| Formula | Symmetry | Theory | Result |
|---|---|---|---|
| tetragonal potassium metaniobate | - | DFT-r2SCAN | powder d 11.7 pm/V; largest d with pump and harmonic polarised alike 15.6 pm/V; Miller ratio 0.173 pm/V |
| SiO2 | P6222 | DFT-r2SCAN | powder d 0.00 pm/V; largest d with pump and harmonic polarised alike 0.00 pm/V |
| KLiSi2O5 | P21 | DFT-r2SCAN | powder d 0.16 pm/V; largest d with pump and harmonic polarised alike 0.23 pm/V; Miller ratio 0.059 pm/V |
| Mg4SiS6 | Cc | DFT-r2SCAN | powder d 0.94 pm/V; largest d with pump and harmonic polarised alike 1.82 pm/V; Miller ratio 0.028 pm/V |
| TeSO$_{4}$ | Ima2, #46 | DFT-r2SCAN | powder d 3.76 pm/V; largest d with pump and harmonic polarised alike 5.37 pm/V; Miller ratio 0.130 pm/V |
| ordered GaSb$_{0.5}$P$_{0.5}$ | I$\bar{4}$2d, #122 | DFT-r2SCAN | powder d 89.0 pm/V; largest d with pump and harmonic polarised alike 122 pm/V; Miller ratio 0.063 pm/V |
| Y$_{2}$VO$_{4}$(PO$_{4}$) | I$\bar{4}$m2, #119 | DFT-r2SCAN | powder d 0.96 pm/V; largest d with pump and harmonic polarised alike 1.31 pm/V; Miller ratio 0.058 pm/V |
| AgZn$_{2}$BO$_{4}$ | I$\bar{4}$2m, #121 | DFT-r2SCAN | powder d 5.59 pm/V; largest d with pump and harmonic polarised alike 7.63 pm/V; Miller ratio 0.155 pm/V |
| ordered ZnSe$_{0.25}$S$_{0.75}$ | P$\bar{4}$3m, #215 | DFT-r2SCAN | powder d 10.3 pm/V; largest d with pump and harmonic polarised alike 14.1 pm/V; refractive index 2.38; Miller ratio 0.102 pm/V |
| YInV$_{2}$O$_{8}$ (yttrium indium vanadium oxide) | I$\bar{4}$m2, #119 | DFT-r2SCAN | powder d 0.11 pm/V; largest d with pump and harmonic polarised alike 0.16 pm/V; Miller ratio 0.003 pm/V |
| itsiite (Ba$_{2}$CaSi$_{4}$B$_{2}$O$_{14}$) | - | DFT-r2SCAN | powder d 0.56 pm/V; largest d with pump and harmonic polarised alike 0.77 pm/V; Miller ratio 0.120 pm/V |
| SnHPO3 | Cc | DFT-r2SCAN | powder d 1.82 pm/V; largest d with pump and harmonic polarised alike 2.45 pm/V; Miller ratio 0.118 pm/V |